DFT results

NaLiTa$_{2}$O$_{6}$ (#123) was studied in RPBE (remark: doubtful), where its hole mass (harmonic mean over directions) equals 1.863 m_e. Within GGA-PBE, CdTiSi$_{2}$O$_{7}$ (#5) (remark: doubtful) is found to have a hole mass (harmonic mean over directions) of 3.031 m_e. Within PBE+rVV10L, h-boron nitride (-4.5% biaxial strain parallel to (0001), zero out-of-plane strain) (remark: doubtful) is found to have a hole mass (harmonic mean over directions) of 0.865 m_e. Within mBJ, HgZnPI (#25) (remark: doubtful) is found to have a hole mass (harmonic mean over directions) of 1.154 m_e. ZrGe$_{3}$O$_{8}$ (#21) ((100)-plane biaxial strain: -3%) was studied in GGA-PBE, where its hole mass (harmonic mean over directions) equals 2.587 m_e, its energy relative to the unstrained cell equals 14.79 meV/atom and its mean in-plane stress, positive in tension equals -6.578 GPa. lutetium niobate (#115) was studied in WC, where its hole mass (harmonic mean over directions) equals 1.439 m_e. InGa$_{3}$Al$_{4}$N$_{8}$ (#8) (+1.5% [001] uniaxial strain, lateral dimensions fixed) was studied in r²SCAN, where its hole mass (harmonic mean over directions) equals 0.813 m_e, its energy relative to the unstrained cell equals 2.657 meV/atom and its uniaxial stress, positive in tension equals 5.219 GPa. ordered Hf$_{0.5}$Ti$_{0.5}$O$_{2}$ (#115) (at 12 GPa) was studied in GLLB-SC (remark: doubtful), where its hole mass (harmonic mean over directions) equals 1.639 m_e. Within rev-vdW-DF2, WMo$_{3}$Se$_{2}$Te$_{6}$ (#8) (uniaxial strain ∥ [010]: -0.5%) is found to have a hole mass (harmonic mean over directions) of 2.133 m_e, an energy relative to the unstrained cell of 0.271 meV/atom and a uniaxial stress, positive in tension of -0.660 GPa. Within optB88-vdW, ordered W$_{0.5}$Mo$_{0.5}$Te$_{2}$ (#187) (-2.25% biaxial strain parallel to (0001), zero out-of-plane strain) is found to have a hole mass (harmonic mean over directions) of 0.597 m_e. ScHf$_{2}$TaO$_{8}$ (#82) ((001)-plane biaxial strain: +1%) was studied in GGA-PBEsol (remark: doubtful), where its hole mass (harmonic mean over directions) equals 1.740 m_e. Within r²SCAN, Zn$_{3}$S$_{2}$Se (#119) ((001)-plane biaxial strain: -1%) is found to have a hole mass (harmonic mean over directions) of 0.368 m_e, an energy relative to the unstrained cell of 1.290 meV/atom and a mean in-plane stress, positive in tension of -0.954 GPa.